Calculated properties

r²SCAN+rVV10 predicts that an orthorhombic BaB2Se6(001)/cubic Ge(110) junction has a separation work of 0.884 J/m2, a shortest film–substrate distance of 2.40 Å and a potential step due to the interface dipole of -0.301 eV.